Simulation summary

formula; symmetry; system; functional; remark; result
diamond cubic Si; Fd-3m; As on Si's site next to interstitial F, charge +1, spin 1/2, about Cs symmetry, nucleus: Si with 4 Si at 2.34 to 2.36 Å, 5.51 Å from the atom with the most spin, mean of 2 alike; PBEsol on HSE06 geometries; "this charge is never the stable one; probably depends on the cell's size; the isotropic part lacks core polarization"; "isotropic ²⁹Si hyperfine coupling a -24.2 MHz; axial ²⁹Si hyperfine coupling b (A∥ = a + 2b) -0.89 MHz"
the aqueous cleavage of the Si-O bond of Si(OSiH3)2(CH3)-OSiH3 (a cluster model of a low-k organosilicate) by HF with acetic acid; -; 3 further explicit waters, etchant at 1 mol/L, its parts already together, associative path; ωB97M-V/SMD//B3LYP-D4; this method missed its lab check; "Gibbs energy barrier at 25 °C (largest rise from the reactants or any minimum reached first) 71.5 kJ/mol; log10 of the Eyring rate per bond in s⁻¹ (25 °C, 1 mol/L of preassociated etchant) 0.3"
amorphous In-Ga-Zn oxide (In:Ga:Zn = 3:1:2); -; O atom (bonded to 2 In and 1 Ga at 1.85 to 2.45 Å), defect-free, quenched sample 2; r2SCAN; "such values missed their lab check; a learned potential made the glass"; "quadrupole coupling C_Q of ¹⁷O -3.13 MHz; field-gradient asymmetry η 0.58"
gaseous GeH3(NH2); -; -; PBE0-D3(BJ); -; "shortest Ge-H distance (centre to ligand) 1.526 Å; longest Ge-H distance (centre to ligand) 1.538 Å; Ge-N distance (centre to ligand) 1.839 Å; intrinsic atomic orbital charge on the central Ge 0.65 e; Bader charge on the central Ge 1.60 e"
Ta-O bond breaking by H₂O₂(aq), without O-O scission, in Ta₂O₅ modeled as a TaO(OH)₂-OTaO(OH)₂ cluster; -; extra explicit H2O: 3, etchant: 1 mol/L, path: alternative to lowest found, mechanism: metal binds incoming group first; LC-ωPBE-D3(BJ)/SMD//B3LYP-D4; "this method missed its lab check; the metal has fewer neighbors than in many solids, so may react far more easily than its film; the metal may hold too few waters; ωB97M-V's barriers on metals are below measured ones; forms with a further bridge, which can be much lower, were left out"; Gibbs energy barrier at 25 °C (largest rise from the reactants or any minimum reached first) 68.7 kJ/mol
amorphous In-Ga oxide (In:Ga = 1:2); -; "Ga atom (bonded to 4 O; 3.27 Å from the defect) at an O vacancy (charge 0; the missing O was bonded to 4 In; nearest metals In at 1.9 Å, In at 2.1 Å, In at 2.2 Å, Ga at 3.3 Å and In at 3.6 Å)"; r2SCAN; "not checked against measurements; a learned potential made the glass; with the core hole its sign may differ"; "initial-state Ga 1s binding-energy shift (relative to its element's mean in the defect-free film) 0.25 eV; initial-state Ga 1s binding-energy shift (relative to the same atom without the defect) 0.09 eV"
LaSn2; Cmmm; r2SCAN structure, axes a < c < b; LAK + Boltzmann transport with a constant relaxation time; the same calculation in r2SCAN missed its lab check on Hall coefficients for a constant mean free path; "ordinary weak-field Hall coefficient at 295 K (negative if electron-like) (field along a) 6.18 ×10⁻¹⁰ m³/C; ordinary weak-field Hall coefficient at 295 K (negative if electron-like) (field along b) -4.43 ×10⁻¹⁰ m³/C; ordinary weak-field Hall coefficient at 295 K (negative if electron-like) (field along c) 2.80 ×10⁻¹⁰ m³/C; ordinary weak-field Hall coefficient at 295 K (negative if electron-like) (averaged over directions) 1.52 ×10⁻¹⁰ m³/C"
second TS in the aqueous Ga-P bond-breaking reaction between HBr and the GaCl₂(H₂O)-PH₂ cluster model of GaP; -; "3 further explicit waters, etchant at 1 mol/L, its parts already together, a path on which the metal first binds the new group; at this point: Ga-Br forms"; ωB97M-V/SMD//B3LYP-D4; -; "Ga-P Wiberg bond order (bond to the leaving group) 0.67; intrinsic atomic orbital charge on the central Ga 0.76 e; intrinsic atomic orbital charge on the leaving P 0.33 e; Ga-Br Wiberg bond order (forming bond) 0.48"
vacant Si site at the Ca-terminated (110) facet of CaSi (structure type CrB); -; unreconstructed surface, lowest-energy termination; PBEsol; "not checked against measurements; its lowest form is Ca vacancy plus Ca on Si's site; uses lower magnetic states in which it wasn't relaxed; this ideal face wouldn't be stable in equilibrium"; effective formation energy (against the bulk, stoichiometric crystal at 300 °C) 0.60 eV
amorphous HfO2 with 6.7 OH per nm²; -; "reaction [C6H13S]* + HfCl4 → Cl* + [C6H13S]HfCl3 at a full inhibitor layer of hexanethiol (bound by HexSH + OH* → C6H13S* + H2O; 4.2 per nm²), less one molecule per cell,, 1.19 nm² cell"; HSE06-D3(BJ)//r²SCAN+rVV10; "not checked against measurements; in the adsorbed product the ligand only bridges to the surface; one patch of a glass that a learned potential made"; reaction energy (from the separated reactants to the adsorbed products) -1.50 eV
La,Y-codoped m-ZrO₂ (P21/c), 6.25% La and 6.25% Y per cation site, compensating V_O on 3.12% of O sites; -; zero stress, one Zr₂₈La₂Y₂O₆₂ special quasirandom structure (SQS); PBEsol; not checked against measurements; "shortest edge of the pseudocubic cell 5.179 Å; middle edge of the pseudocubic cell 5.239 Å; longest edge of the pseudocubic cell 5.317 Å"
Hf₀.₅Zr₀.₅O₂:Ti (3.12 cat%) in the monoclinic P21/c phase; -; zero stress, one Zr₁₆Hf₁₅TiO₆₄ special quasirandom structure (SQS); r²SCAN+rVV10; -; "effective coordination number of Ti 5.8; mean bond length of Ti 2.016 Å; effective coordination number of Hf 6.8; mean bond length of Hf 2.128 Å; effective coordination number of Zr 6.7; mean bond length of Zr 2.139 Å"
In₀.₅Al₀.₅As grown pseudomorphically on In₀.₅Ga₀.₅As(001); -; mean line of the regular As atoms inside the In0.5Ga0.5As in a stack; PBEsol on HSE06 geometries; "one small model of the interface; the alloy is an ordered stand-in"; standard deviation over atoms of the initial-state As 3d shift 0.00 eV
a free-standing (001) film of 6 cation layers cut from polar orthorhombic (Pca21) Hf0.5Zr0.5O2; -; polar axis c, Hf and Zr in alternate planes, at -3% biaxial strain, bare, faces named by its polarization as cut; HSE06 on r²SCAN+rVV10 geometries; "not checked against measurements; the film left that phase as it relaxed, and what it became depends on the search; the k-mesh can miss a band edge"; "ionisation energy (polarization's positive face) 8.54 eV; ionisation energy (polarization's negative face) 8.53 eV; electron affinity (polarization's positive face) 3.18 eV; electron affinity (polarization's negative face) 3.18 eV; calculated band gap (counting any surface states) 5.35 eV"
the reaction CH2CH2OH* + O* → CHCH2OH* + OH* on Ru(0001); -; -; r²SCAN+rVV10//rev-vdW-DF2; the same calculation in rev-vdW-DF2 missed its lab check; activation barrier from the separately adsorbed reactants 1.50 eV
SrTiO₃(001) (tetragonal phase, SrO termination, no adsorbates); -; etch step SF4(g) → F (on 2 Sr) + F (on 3 Sr and 1 Ti) + SF2 (on 2 O and 2 Sr) (SF4 breaking its S-F bond), 1.21 nm² supercell; RPBE//r²SCAN+rVV10; "not checked against measurements; the path starts from an adduct; the saddle covers only a later part of the step; the saddle covers only part of the step"; reverse barrier 2.01 eV